At the rev-vdW-DF2 level, substitutional Hg on the Au site (next to 2 Au and 4 Pt) in intermetallic Ba2Pt5Au5 (Pmmm) (Hg doping level: 20%) shows a density of states within about 0.4 eV of the Fermi level of 0.456 states/eV per atom.

At the LDA level, the (11-20) face of intermetallic Be2Hf (P6/mmm) (d_slab = 9.4 Å) shows a density of states within about 0.2 eV of the Fermi level of 0.960 states/eV per atom.

According to SCAN+rVV10, a neutral W interstitial in W4MoS7Se3 (Cm) (relative to the pure elements, supercell of 30 atoms) (remark: doubtful: it includes the strain energy of another functional's geometry) has a formation energy of 4.56 eV.

At the HSE level, S substituting for Te (site 2 of 4) in WMo2Se2Te4 (P3m1) (1 in 28) shows a calculated widest gap near the Fermi level of 0.972 eV and a calculated gap between filled and empty levels of 0.972 eV.

According to GGA-PBEsol, the (110) face of intermetallic Co4Cu (I4/m) (d_slab = 11.7 Å) has a net magnetic moment of 1.36 μB per atom.

At the MS-PBEl level, the (100) surface of LaIr2Ga2 (P4/nmm) (4.3 Å film) shows a density of states within about 0.2 eV of the Fermi level of 0.480 states/eV per atom.

At the PBEsol+DMFT level, substitutional Cu on the Co site (next to 8 Co and 4 Ir) in intermetallic Ir3Co5 (I4/mmm) (1-in-20 replacement) shows a largest lasting moment of a d shell in the paramagnet of 0.877 μB and a largest instantaneous moment of a d shell of 1.684 μB.

At the SG4 level, the neutral Xe interstitial in calcium yttrium sulfide (Ca2Y3S6) (C2/m) (relative to the pure elements, supercell of 33 atoms) (remark: doubtful: it includes the strain energy of another functional's geometry) shows a formation energy of 3.16 eV.

At the MACE-MPA-0 (machine-learned potential) level, the (10-11) face of intermetallic NiCu2 (P-3m1) (d_slab = 10.2 Å) shows a surface energy of 1.55 J/m².

At the r²SCAN level, substitutional Ti on the Y site (12-fold site) in yttrium platinum silicide (Y2Pt5Si2) (P4/mmm) (1-in-8 replacement) shows a density of states within about 0.4 eV of the Fermi level of 0.398 states/eV per atom.

At the GGA-PBEsol level, the (110) surface of LaYAgZn (P4mm) (5.1 Å film) shows a surface energy of 1.04 J/m².

According to WC, Se substituting for S in Sc2InS4 (I41/amd) (1 in 16) (remark: doubtful: it includes the strain energy of another functional's geometry) has a substitution energy of 0.46 eV.